Computed values

1. Y₂PtP (space group Amm2): PET-OMat-S (machine-learned potential) lowest optical phonon at the zone centre (negative if imaginary) 96.04 cm⁻¹
2. Zr₃NbPd₂ (space group P4/mmm): MACE-MPA-0 (machine-learned potential) lowest optical phonon at the zone centre (negative if imaginary) 64.59 cm⁻¹
3. HfTi₂Al₄ (space group I4/mmm): PET-OMAD-S (machine-learned potential) lowest optical phonon at the zone centre (negative if imaginary) 102.6 cm⁻¹
4. CdPt₂Si₂ (space group C2/m): r2SCAN lowest optical phonon at the zone centre (negative if imaginary) 60.25 cm⁻¹
5. Ba₂HfSe₄ (space group I4/mmm), +1.5% biaxial strain in the (001) plane, other dimensions held: PET-OMAD-S+D3(BJ) (machine-learned potential) lowest optical phonon at the zone centre (negative if imaginary) 25.38 cm⁻¹
6. BaCu₂Si (space group R3̄m): PBEsol lowest optical phonon at the zone centre (negative if imaginary) 67.20 cm⁻¹, resistivity from phonons at 300 K (in the basal plane) 21.14 μΩ cm, resistivity from phonons at 300 K (along c) 84.51 μΩ cm, electron-phonon coupling constant λ 0.649, electrons' mean free path at 300 K 6.280 nm
7. CoMnCr₄Se₈ (space group F4̄3m): PBEsol (remark: not the ground state) lowest optical phonon at the zone centre (negative if imaginary) 79.15 cm⁻¹
8. Ga₅P₃As₂ (space group Imm2): PET-MAD-S 1.6+D3(BJ) (machine-learned potential) lowest optical phonon at the zone centre (negative if imaginary) 71.57 cm⁻¹, mean lattice thermal conductivity at 300 K 32.86 W/(m K), mean lattice thermal conductivity at 300 K with a single isotope of each element 33.77 W/(m K)